Calculated properties

CrB6H16 in P-1; r²SCAN+rVV10 shifted to the HSE06 gap; E_onset (direct absorption, α = 1/μm): 3.46 eV; computed onset–gap separation (E_onset − E_gap): 0.16 eV; E_onset (direct absorption, α = 10/μm): 6.13 eV; direct contribution to the absorption coefficient at 589 nm: 0.00 per μm; ideal solar cell efficiency for a 0.5 μm thick absorber with direct absorption only: 1.3 %
TiIrSe4 in C2/m; r²SCAN+rVV10 (remark: metallic, and in good metals electrons carry most of the heat); B/G: 2.04; compressional wave velocity: 3.05 km/s; v_t: 1.66 km/s; mean acoustic wave velocity: 1.86 km/s; characteristic Debye temperature Θ: 200 K; amorphous limit of the lattice thermal conductivity: 0.46 W/mK
Al2SbAs in P-4m2; GW (G0W0 from r²SCAN); computed bandgap energy: 1.62 eV
Ba4Ti3O10 in Fmm2; r²SCAN shifted to the HSE06 gap; E_onset (direct absorption, α = 1/μm): 4.26 eV; computed onset–gap separation (E_onset − E_gap): 0.42 eV; E_onset (direct absorption, α = 10/μm): 4.42 eV; direct contribution to the absorption coefficient at 589 nm: 0.00 per μm; ideal solar cell efficiency for a 0.5 μm thick absorber with direct absorption only: 0.0 %